Formula & Space group & System & Theory & Remark & Result \\
\hline
Mg/Si co-substituted wurtzite GaN with cation-site fractions of 8.33% Mg and 8.33% Si & - & stress-free, one quasi-random Ga40Mg4Si4N48 cell, uniform polarization reversal through the layered hexagonal structure & r²SCAN+rVV10 & not checked against measurements & switching barrier 440.6 meV per formula unit; energy of the reversed state relative to the start, with the dopants left in place 2.2 meV per formula unit; spontaneous polarization (half the charge switched along c) 134.9 μC/cm² \\
interstitial O in amorphous In-Ga-Zn oxide (In:Ga:Zn = 3:1:1) & - & at a site where it rests at charge 0 as a peroxide ion, with O bonded to In at 2.23 Å, In at 2.26 Å, and O bonded to In at 2.08 Å, Ga at 2.14 Å, Fermi level at the conduction band minimum, against ½O2 & DD-PBE0 & a learned potential made the glass; not checked against measurements, and a related check on crystals missed; one site in one model & formation energy (charge 0) 0.51 eV; formation energy (charge -2) -0.61 eV \\
O-vacancy defect in a-InGaZnO$_4$ cooled at 270 K ps⁻¹ & - & 168-atom sample no. 2, Fermi level at the conduction band minimum, against ½O2 & hybrid DFT (HSE06) & a learned potential made the glass; not checked against measurements & formation energy at the most stable site (charge 0) 2.51 eV \\
V_N near the Si$_3$N$_4$/Al$_{0.25}$Ga$_{0.75}$N interface on the polar faces of Al$_{0.25}$Ga$_{0.75}$N & - & 4.0 Å into the amorphous Si3N4 from interface 2, the N face, (000-1), of Al0.25Ga0.75N against Si3N4, at a site bonded to 3 Si & hybrid DFT (HSE06) & one site in one model; one charge is only metastable; this method missed its lab check; includes rebonding & vertical level above valence band of Al0.25Ga0.75N (charge 0 to +1) 2.17 eV; relaxation energy after the vertical transition (charge 0 to +1) 1.75 eV; mass-weighted displacement ΔQ between the charge states (+1/0) 6.5 amu^½ Å \\
second transition state in the aqueous cleavage of the Si-O bond of Si(OH)3-OSn(OH)3 (a cluster model of a silicate of Sn) by acid hydrolysis with H3O⁺ & - & 3 further explicit waters, etchant at 1 mol/L, associative path; at this point: H transfer & ωB97M-V/SMD//B3LYP-D4 & - & Si-O Wiberg bond order (bond to the leaving group) 0.55; intrinsic atomic orbital charge on the central Si 1.89 e; intrinsic atomic orbital charge on the leaving O -0.83 e \\
single iridium adatom on suspended monolayer PtSe$_2$ (1T polytype) without defects & - & - & HSE06+rVV10 on r²SCAN+rVV10 geometries & not checked against measurements; may not be converged; a trap on the path costs more to leave & barrier to pass through the sheet from where it lands 0.91 eV \\
neutral Nb atom interacting with a neutral W atom in vacuum & - & lowest electronic state found, head-on collision, by centre-of-mass energy & scalar-relativistic ωB97M-V & not checked against measurements; lacks spin-orbit coupling, which matters here & distance of closest approach (at 1 eV) 1.681 Å; distance of closest approach (at 3 eV) 1.626 Å; distance of closest approach (at 10 eV) 1.513 Å; distance of closest approach (at 30 eV) 1.360 Å; distance of closest approach (at 100 eV) 1.147 Å \\
gas-phase dissociative ionization e⁻ + InH2(OEt) → InH2⁺ + OEt + 2 e⁻ & - & - & CCSD(T)//ωB97X-D3(BJ) & not checked against measurements; a structure keeps a stray imaginary mode & thermochemical threshold energy at 0 K 10.12 eV \\
p(2×2)-O/Ir(111) (0.25 ML, fcc hollow) & - & C atom (in C2F3O2; bonded to 2 O and C) of reacted CF3COOH (split into C2F3O2 (on Ir) and H (on O)), coverage 0.98 per nm² & r²SCAN ΔSCF on r²SCAN+rVV10 geometries & its lab check passed, but had no case like this; other products may be lower & core-level C 1s binding energy (from the Fermi level, calibrated to one measured line) 287.39 eV \\
hydrolysis of the Ge–H bond in the germanium cluster model GeH(GeH$_3$)$_2$–H in aqueous solution & - & 1 further explicit water, in pure water, direct path with no adduct & LC-ωPBE-D3(BJ)/SMD//B3LYP-D4 & this method missed its lab check & Gibbs energy of the reactant complex relative to the separated reactants (25 °C) 17.3 kJ/mol; Gibbs energy of the transition state relative to the separated reactants (Ge-O forms, Ge-H breaks and H transfer, 25 °C) 220.4 kJ/mol; Gibbs energy of the product complex relative to the separated reactants (25 °C) 27.1 kJ/mol \\
Lu-substituted AlN in the layered hexagonal phase, kept flat, with Lu at 8.33% cation-site occupancy & - & clamped to the wurtzite phase's (0001) plane at +2% biaxial strain, one quasi-random Al44Lu4N48 cell & DFT (PBEsol) & not checked against measurements & lattice constant a 3.228 Å; lattice constant c 4.370 Å \\
the reaction Ta(HN(CH3)2)(N(CH3)2)2N* → Ta(N(CH3)2)2N* + HN(CH3)2* on N-terminated ε-TaN(10-11) & - & - & harmonic transition-state theory on RPBE//rev-vdW-DF2 & - & log10 of the forward rate constant in s⁻¹ (200 °C) 10.5; log10 of the forward rate constant in s⁻¹ (300 °C) 11.2; log10 of the forward rate constant in s⁻¹ (400 °C) 11.7; log10 of the backward rate constant in s⁻¹ (300 °C, per site at unit coverages) -0.7 \\
cubic cobalt disilicide & No. 225 & fluorite-type structure, under a constant hydrostatic pressure of 8 GPa, in tension along [100], other stresses relaxed, stress and strain counted from the hydrostatic state & DFT (r2SCAN) & run without spin, though a magnetic state lies lower at the highest stress; past the first instability in r2SCAN & strain enthalpy (at 45% tensile strain) 740.5 meV/atom; strain enthalpy (at 47.5% tensile strain) 813.4 meV/atom; strain enthalpy (at 50% tensile strain) 887.5 meV/atom; strain enthalpy (at 52.5% tensile strain) 962.7 meV/atom; strain enthalpy (at 55% tensile strain) 1038.6 meV/atom; strain enthalpy (at 57.5% tensile strain) 1114.8 meV/atom \\
neutral Ni atom interacting with a neutral Cu atom in vacuum & - & lowest electronic state found, relative to the separate atoms & scalar-relativistic Hartree-Fock & not checked against measurements & interaction energy (1.2 Å apart) 35.28 eV; interaction energy (1.3 Å apart) 22.95 eV; interaction energy (1.4 Å apart) 15.25 eV; interaction energy (1.5 Å apart) 10.21 eV; interaction energy (1.6 Å apart) 6.847 eV; interaction energy (1.8 Å apart) 3.079 eV \\
neutral Sb atom interacting with a neutral Re atom in vacuum & - & lowest electronic state found & scalar-relativistic r²SCAN & - & highest occupied orbital energy (0.9 Å apart) -5.24 eV; highest occupied orbital energy (1 Å apart) -5.26 eV; highest occupied orbital energy (1.1 Å apart) -5.18 eV; highest occupied orbital energy (1.2 Å apart) -5.09 eV; highest occupied orbital energy (1.3 Å apart) -5.01 eV; highest occupied orbital energy (1.4 Å apart) -4.51 eV \\
MoI$_2$(ads) → MoI(ads) + I(ads) on Mo(110) at a N precoverage of 10.7 nm⁻² & - & 1.12 nm² cell & RPBE//rev-vdW-DF2 & this method puts whole depositions too far uphill; the surface itself rearranges; the layer rearranges into a lower form than its reference; the layer has a lower arrangement that the search missed & reaction energy (each species adsorbed separately) -0.06 eV \\
gas-phase dissociative electron attachment e⁻ + Ti(SiH3)(OMe)3 → Ti(OMe)3⁻ + SiH3 & - & - & r²SCAN-D4//ωB97X-D3(BJ) & not checked against measurements & thermochemical threshold energy at 0 K 2.14 eV \\
CO⁺ + MoBr(CO)2 + 2e⁻ fragmentation channel of gas-phase MoBr(CO)3 under electron impact & - & - & r²SCAN-D4//ωB97X-D3(BJ) & not checked against measurements; a ground state's spin is unsure & thermochemical threshold energy at 0 K 16.00 eV \\
adsorbate-free Pt(111) & - & one impact of a neutral 6.8 eV Xe atom, incident at 45° from the normal, on a line that passes 0.97 Å from Pt at the top and 1.34 Å from Pt at the top, slab at 0 K, depths below the host's highest atom, negative above it & r²SCAN molecular dynamics & one trajectory, not a mean & kinetic energy of the slab (at 369.3 fs) 1.48 eV \\
SiH$_2$CH$_3$(ads) → SiHCH$_3$(ads) + H(ads) on Si-terminated RhSi(011) (MnP type, axes b < a < c) & - & - & optB88-vdW//rev-vdW-DF2 & the same calculation in rev-vdW-DF2 missed its lab check & activation barrier from the adsorbed reactant 0.17 eV \\
B-tantalum pentoxide & - & titanium in an interstitial position (Ti$_\text{i}$) & r²SCAN with HSE06 band edges & a lower state may be missing; less sure for a partly filled d or f shell; a charge may not be stable; the host's gap is unsure & transition level above valence band (+3/+2) 3.76 eV; transition level below conduction band (+3/+2) 0.98 eV; transition level above valence band (+2/+1) 3.98 eV; transition level below conduction band (+2/+1) 0.76 eV; transition level above valence band (+1/0) 4.19 eV; transition level below conduction band (+1/0) 0.55 eV \\
polar o-ZrO$_2$ with 12.5% of the cations replaced by Ti & - & stress-free, one quasi-random Zr28Ti4O64 cell, uniform polarization reversal with the polar and spacer layers swapping roles & r²SCAN+rVV10 & the band's highest image may be no saddle; another path to the same state is lower & volume per cation site (at the transition state) 35.77 Å³; calculated band gap (at the transition state) 3.8 eV \\
EtCOOH adsorbed on α-quartz SiO2(0001) with 9.7 geminal silanols per nm² & - & coverage 0.70 per nm², intact & rev-vdW-DF2//r²SCAN+rVV10 & the same calculation in r2SCAN+rVV10 missed its lab check & adsorption energy (negative if bound) -0.67 eV \\
amorphous sp²-bonded BN & - & one Kr atom, at one cell's bottleneck, in a ring of 6 B and 6 N atoms, centred 1.77 Å from the nearest atom of the undisturbed glass, closest contact Kr to B 2.45 Å & r²SCAN+rVV10 & not checked against measurements; the glass is a bond-switching model & barrier to permeation (highest point of the easiest path through the glass, relative to the free gas) 5.94 eV; barrier to diffusion (highest point of the easiest path through the glass, relative to the lowest site) 6.37 eV; zero-point correction to the barrier to permeation 0.03 eV \\